DFT results

At the optB86b-vdW on r2SCAN geometries level, an Ag_W center in WSi2 (I4/mmm, no. 139) (rich limits set by the pure elements or spontaneous vacancies, ignoring other compounds) (remark: not checked against measurements; may not be converged with the cell's size) shows an Ag impurity formation energy in the W-rich limit, referenced to bulk Ag of 3.72 eV and an Ag impurity formation energy in the Si-rich limit, referenced to bulk Ag of 2.79 eV.
According to r2SCAN on r2SCAN+rVV10 geometries, one NO molecule in Si32C16O48H32 model of organosilicate glass (SiCOH) in which one bridge in four is CH2 (at one cell's lowest site, centred 2.93 Å from the nearest atom of the undisturbed glass, closest contact N to O 2.76 Å) (remark: not checked against measurements; the glass is a bond-switching model; the search can miss sites where the gas takes an electron or reacts) has a solution energy E_sol (gas-phase reference, negative = bound) of -0.14 eV.
According to r2SCAN on r2SCAN+rVV10 geometries, one NO molecule in amorphous SiOCN with 11% H (modelled as Si40O40N18C10H14) (at one cell's lowest site, centred 2.69 Å from the nearest atom of the undisturbed glass, closest contact N to H 2.44 Å) (remark: not checked against measurements; the glass is a bond-switching model; the search can miss sites where the gas takes an electron or reacts) has a solution energy E_sol (gas-phase reference, negative = bound) of -0.15 eV.
At the HSE06 on r2SCAN geometries level, an extra Mo atom in amorphous Zr2Al2O7 (charge +3, Fermi level at mid-gap, mean over cells' lowest sites) (remark: not checked against measurements; a learned potential made the glass) shows a solution energy with a gas-phase Mo atom as reference of -5.31 eV.
According to RPBE on r2SCAN geometries, an Ag atom dissolved interstitially in amorphous W4N (relaxed from the largest voids, mean over sites) (remark: not checked against measurements; a learned potential made the glass; the glass settled further at some sites) has an insertion energy relative to bulk Ag of 1.83 eV.
At the PBE0-D3(BJ) on r2SCAN+rVV10 geometries level, one Xe atom in amorphous Si36O75H6 cell representing SiO2 with one OH per six silicon atoms (at one cell's lowest site, centred 3.49 Å from the nearest atom of the undisturbed glass, closest contact Xe to O 3.56 Å) (remark: not checked against measurements; the glass is a bond-switching model) shows a solution energy E_sol (gas-phase reference, negative = bound) of -0.45 eV.
According to RPBE on r2SCAN geometries, In on Al's site in Al3Sc (Pm-3m) (remark: not checked against measurements) has a solution energy of In relative to bulk In and bulk Al of 0.56 eV.
At the RPBE on r2SCAN geometries level, a Mo_i center in TiSi2 (Fddd, no. 70) (remark: not checked against measurements; it pushes an atom of Ti off its site) shows an E_sol(Mo) vs. bulk Mo of 2.68 eV.
According to r2SCAN on r2SCAN+rVV10 geometries, one H2 molecule in vitreous AlN (at one cell's lowest site, centred 1.98 Å from the nearest atom of the undisturbed glass, closest contact H to Al 1.95 Å) (remark: not checked against measurements; a learned potential made the glass; for the intact gas, which may also react with the glass) has a solution energy E_sol (gas-phase reference, negative = bound) of 0.77 eV.
At the rev-vdW-DF2 on r2SCAN+rVV10 geometries level, one Ar atom in vitreous Si3N4 (at one cell's lowest site, centred 2.69 Å from the nearest atom of the undisturbed glass, closest contact Ar to N 2.77 Å) (remark: not checked against measurements; a learned potential made the glass) shows a solution energy E_sol (gas-phase reference, negative = bound) of 0.99 eV.
At the RPBE on r2SCAN geometries level, Cu on Mo's site in MoC (P-6m2) (rich limits set by the pure elements or spontaneous vacancies, ignoring other compounds) (remark: not checked against measurements) shows a Cu impurity formation energy in the Mo-rich limit, referenced to bulk Cu of 3.94 eV and a Cu impurity formation energy in the C-rich limit, referenced to bulk Cu of 3.57 eV.
According to rev-vdW-DF2 on r2SCAN+rVV10 geometries, one H2O molecule in porous organosilicate glass (SiCOH) with two methyl groups to three Si (modelled as Si27C18O45H54) (at one cell's lowest site, centred 2.43 Å from the nearest atom of the undisturbed glass, closest contact H to O 1.93 Å) (remark: not checked against measurements; the glass is a bond-switching model) has a solution energy E_sol (gas-phase reference, negative = bound) of -0.46 eV.
At the HSE06 on r2SCAN geometries level, interstitial Sr in organosilicate glass (SiCOH) with a CH3/Si ratio of 2/3 (charge +2, Fermi level at mid-gap, mean over cells' lowest sites) (remark: not checked against measurements; the glass is a bond-switching model) shows a solution energy with a gas-phase Sr atom as reference of -3.20 eV.
At the r2SCAN+rVV10 level, one HF molecule in H-containing amorphous SiBCN (8 at.% H, simulated as Si28B24N54C8H10) (at one cell's lowest site, centred 2.08 Å from the nearest atom of the undisturbed glass, closest contact H to N 1.63 Å) (remark: not checked against measurements; the glass is a bond-switching model; for the intact gas, which may also react with the glass) shows a solution energy E_sol (gas-phase reference, negative = bound) of -0.71 eV and a ΔZPE of dissolution of 0.07 eV.
At the r2SCAN+rVV10 on rescaled r2SCAN geometries level, an Ar_i center in NiAl (Pm-3m, no. 221) (most stable site, Ar next to 4 Ni and 2 Al, Ar taken from Ar gas) (remark: not checked against measurements; the small cell strains the interstitial, raising its energy) shows a heat of solution without zero-point correction of 11.70 eV and a dissolution energy with r2SCAN zero-point correction of 11.75 eV.
According to r2SCAN, an Al atom dissolved interstitially in amorphous Al2O3 (charge +1, Fermi level at mid-gap, mean over cells' lowest sites) (remark: not checked against measurements; a learned potential made the glass) has an insertion energy relative to bulk Al of -0.18 eV and a solution energy with a gas-phase Al atom as reference of -3.77 eV.
At the rev-vdW-DF2 on r2SCAN+rVV10 geometries level, one HCl molecule in fluorosilicate glass (SiOF) with 7% F (modelled as Si36F8O68) (at one cell's lowest site, centred 3.05 Å from the nearest atom of the undisturbed glass, closest contact H to O 2.02 Å) (remark: not checked against measurements; the glass is a bond-switching model) shows a solution energy E_sol (gas-phase reference, negative = bound) of -0.36 eV.
At the r2SCAN+rVV10 level, one N2 molecule in densified SiO2 glass (at one cell's lowest site, centred 2.97 Å from the nearest atom of the undisturbed glass, closest contact N to O 2.97 Å) (remark: not checked against measurements; the glass is a bond-switching model) shows a solution energy E_sol (gas-phase reference, negative = bound) of -0.30 eV and a ΔZPE of dissolution of 0.04 eV.
At the optB86b-vdW on r2SCAN geometries level, a W_Ta center in Ta2C (P-3m1, no. 164) (remark: not checked against measurements) shows a solution energy of W relative to bulk W and bulk Ta of 0.79 eV.
According to r2SCAN, an Mo atom dissolved interstitially in amorphous TiO2 (charge +4, Fermi level at mid-gap, mean over cells' lowest sites) (remark: not checked against measurements; a learned potential made the glass; charge or spin leaves the guest in some cells) has an insertion energy relative to bulk Mo of -3.88 eV and a solution energy with a gas-phase Mo atom as reference of -9.50 eV.
According to RPBE on r2SCAN geometries, an Al_i center in TaB2 (P6/mmm, no. 191) (remark: not checked against measurements; it pushes an atom of B off its site) has an E_sol(Al) vs. bulk Al of 7.78 eV.
According to RPBE on r2SCAN geometries, an Rh atom dissolved interstitially in amorphous Ni50Ta50 (relaxed from the largest voids, mean over sites) (remark: not checked against measurements; a learned potential made the glass) has an insertion energy relative to bulk Rh of -0.49 eV.
According to r2SCAN+rVV10 on rescaled r2SCAN geometries, the bound F–vacancy pair, with the vacancy on the Mo site, in Mo3Si (Pm-3n, no. 223) (F next to 3 Mo and 3 Si, including the vacancy's formation, F taken from HF with release of H2, removed Mo referred to the pure element) (remark: not checked against measurements) has a heat of solution without zero-point correction of 3.69 eV and a dissolution energy with r2SCAN zero-point correction of 3.63 eV.
According to r2SCAN, an Ag_Ti center in TiB2 (P6/mmm, no. 191) (rich limits set by the pure elements or spontaneous vacancies, ignoring other compounds) (remark: not checked against measurements; may not be converged with the cell's size) has an Ag impurity formation energy in the Ti-rich limit, referenced to bulk Ag of 6.97 eV and an Ag impurity formation energy in the B-rich limit, referenced to bulk Ag of 3.60 eV.